Calculated properties

Calculations on a C atom (in C6H15O3Si; bonded to 2 H, O and C; one of 3 alike) of reacted Si(OEt)4 (split into C6H15O3Si (on O and Zn) and C2H5O (on Zn)) on clean surface of InGaZnO4 in the amorphous phase (surface coverage 0.86 nm⁻²) with PBEsol ΔSCF on r2SCAN+rVV10 geometries (remark: its lab check passed, but had no case like this; one small patch, and a learned potential made the glass; other products may be lower) yield a C 1s core-electron binding energy (CEBE) from the adsorbate-free substrate's vacuum level on a scale anchored to one measured line of 292.42 eV. Calculations on the H interstitial (H(i)) in α-quartz SiO2 (in the energetically most favorable arrangement on its migration route) with GGA-PBEsol (remark: a rival form or path lies close; not checked against measurements) yield an algebraically smallest eigenvalue of Pij, the elastic dipole tensor, in the -1 charge state with EF at the valence-band edge (positive if the crystal expands) of -3.4 eV, an intermediate principal component of the defect elastic dipole in charge state -1, Fermi energy at the valence-band maximum, positive for a defect that expands the host of 5.9 eV and a largest principal elastic dipole component, q = -1, Fermi level referenced to and set at the VBM (positive sign for lattice dilation) of 7.6 eV. With transition-state theory on rev-vdW-DF2//r2SCAN+rVV10, we obtain for the reaction Hf(NMe2)4 → C8H23HfN4* + H* (by C-H scission; Hf(NMe2)4 = tetrakis(dimethylamido)hafnium) at a full inhibitor layer of 2,2,6,6-tetramethyl-3,5-heptanedione (enol) (bound by Hthd → C11H19O2* + ½ H2; 1.3 per nm²), less one molecule per cell, on bare W(110) surface (surface cell area 1.48 nm², p = 10 Pa) (remark: not checked against measurements; with estimated vibrations) an activation energy for reaction out of the adsorbed state from the Arrhenius equation at 250 °C of 0.37 eV, a common logarithm of the forward reaction rate coefficient (per second, from the adsorbed state) at 250 °C of 9.5, a lg(k_rev/s⁻¹), T = 250 °C of 2.9 and a decadic logarithm of the reaction probability per incident molecule at 250 °C of 0.0. Calculations on Au on the In site (Au(In)) in ZB InAs (using elemental reference phases for the atomic chemical potentials) with r2SCAN+rVV10 with HSE06 band edges (remark: not checked against measurements) yield a defect formation energy with EF halfway between the VBM and CBM of 2.40 eV and a most stable charge state with the Fermi level at midgap of 0.00 e.